Calculations on Pd7CoAs2 in No. 139 with DFT (PBEsol) yield an E_form of -0.2 eV/atom.

With r²SCAN+rVV10, we obtain for Ca3Pm3Tl2ON in P4mm an E_form of -1.3 eV/atom.